Within DFT-HSE06, Al₂GaInSb₄ (P222) is found to have a DOS within ~0.4 eV of EF of 0.302 states/eV per atom.

TiW (Pm3̄m) was studied in WC, where its heat of formation equals 0.07 eV per atom.

Cd₂SeTe₃Zn₂ (R3m) (SL with (m, n) = (2, 2)) was studied in Stillinger-Weber (force field), where its V/N equals 29.6 Å^3/atom.

Within PET-OMat-S (machine-learned potential), BaSrSn2N4 (I-4) (1 + 1 superlattice) is found to have a B0 of 80 GPa.

Within DFT-r2SCAN, AuGeSiTi (P4/nmm) is found to have a density ρ of 8.862 g/cm^3, a mean distance to the closest neighbouring atom of 2.691 angstrom, an a-axis lattice constant of 3.809 angstrom, a unit-cell parameter c of 8.927 angstrom and an average bond length from Ti to its 12 closest atoms of 2.878 angstrom.

In experiments on PbSe (Fm-3m), the bulk modulus is 54 GPa (clausthalite). rock-salt lead selenide (Fm3̄m) was studied in DFT-PBEsol, where its B0 equals 54 GPa.

SrPtSnSiGe (P4mm) (2 + 2 superlattice) was studied in DFT-HSE06, where its calculated energy band gap equals 0.00 eV.

Within PBEsol+DMFT, FePdNi2 (P4/mmm) is found to have a maximum long-time d-shell magnetic moment in the paramagnetic phase of 2.716 μ_B and a largest instantaneous d-shell moment m_inst of 2.879 μ_B.

CrMoP₂ (P6̄m2) (SL with (m, n) = (4, 4)) was studied in DFT-r2SCAN, where its density ρ equals 6.526 g/cm^3, its mean distance to the closest neighbouring atom equals 2.375 angstrom, its a-axis lattice constant equals 3.166 angstrom, its unit-cell parameter c equals 24.60 angstrom, its average bond length from Mo to its 6 closest atoms equals 2.447 angstrom and its average bond length from Cr to its 6 closest atoms equals 2.333 angstrom.

NbFe2Pt (P4/mmm) was studied in PBEsol+DMFT, where its maximum long-time d-shell magnetic moment in the paramagnetic phase equals 0.834 μ_B, its largest instantaneous d-shell moment m_inst equals 1.958 μ_B and its ratio of the quasiparticle effective mass to the band mass equals 2.025.

Within DFT-r2SCAN, CoFePt₆ (R3̄m) (SL with (m, n) = (2, 2)) is found to have a heat of formation of -0.22 eV per atom.

Within HSE03, Zr3Ta3Al2 (R32) is found to have a DOS within ~0.4 eV of EF of 1.015 states/eV per atom.

Al₄Co₂Mn (P4/mmm) was studied in DFT-PBEsol (remark: not the ground state), where its V/N equals 12.9 Å^3/atom.

BaSrCaIn2Sb4 (P21/m) (2 + 2 superlattice) was studied in DFT-r2SCAN, where its DOS within ~0.4 eV of EF equals 0.202 states/eV per atom.

Within DFT-r2SCAN, Nb₃Si₂Ti₃ (Pmm2) (SL with (m, n) = (1, 1)) is found to have a calculated energy band gap of 0.00 eV.

CdCoMgNd₂ (P4/mmm) was studied in DFT-HSE06, where its DOS within ~0.4 eV of EF equals 0.576 states/eV per atom, its spin polarization ratio near the Fermi energy equals 14.75 % and its maximum spin magnetic moment on a single atom equals 2.981 μ_B.

Ag₂Au₂Pd (Pmmm) (SL with (m, n) = (1, 1)) was studied in PET-OMAD-S (machine-learned potential), where its Hill shear modulus equals 41.13 GPa, its Young's modulus E in the Hill approximation equals 112.9 GPa, its ν (Hill average) equals 0.373, its speed of sound (longitudinal, polycrystalline) equals 3.723 km/s, its polycrystalline transverse sound velocity equals 1.677 km/s and its Debye temperature (elastic) equals 222.2 K.

Within LAK, VCrB2 (Amm2) (1 + 1 superlattice) is found to have a DOS within ~0.4 eV of EF of 0.476 states/eV per atom.

Within DFT-r2SCAN, Co₈Cu₂NbTa (P4̄m2) (SL with (m, n) = (1, 1)) is found to have a heat of formation of -0.01 eV per atom.

Within DFT (LDA), AsBiGe₂Se₂ (P2₁/m) (SL with (m, n) = (2, 2)) is found to have a DOS within ~0.4 eV of EF of 0.146 states/eV per atom.

Within rev-vdW-DF2, a freestanding sheet of MgO₆Si₂Sn (remark: doubtful) is found to have an E_vac − E_VBM of 4.97 eV.

Within DFT-PBEsol, Pd2AlCu (Pmmm) (3 + 3 superlattice) is found to have a B0 of 178 GPa.

Within DFT (LDA), MoRuCo (P63/mmc) (remark: doubtful: the average over energy may be far from the value at the Fermi level itself, and can even change the other way) is found to have a DOS within ~0.4 eV of EF of 0.741 states/eV per atom.

AgAlGaS3Br (Pm) (2 + 2 superlattice) was studied in DFT-r2SCAN, where its heat of formation equals -0.92 eV per atom.